Computed values

| Compound | Theory | Remark | Result |
|---|---|---|---|
| SiYAlO$_{x}$ glass (Si:Y:Al = 72:18:10) | r²SCAN with HSE06's shift | a learned potential made the glass | computed Tauc gap 6.70 eV; refractive index at 633 nm 1.587 |
| amorphous Si50Ti25La16Sr9 oxide | r²SCAN with HSE06's shift | a learned potential made the glass | computed Tauc gap 4.46 eV; refractive index at 633 nm 1.807 |
| titanium tungsten zirconium oxide glass (W/(Ti+W+Zr) = 0.08, Zr/(Ti+W+Zr) = 0.07) | r²SCAN with HSE06's shift | a learned potential made the glass | computed Tauc gap 3.98 eV; refractive index at 633 nm 2.379 |
| amorphous Sb29Ge11Se35Te25 | r²SCAN with HSE06's shift | a learned potential made the glass; this method failed a lab check: Tauc gap, between like materials | computed Tauc gap 0.935 eV |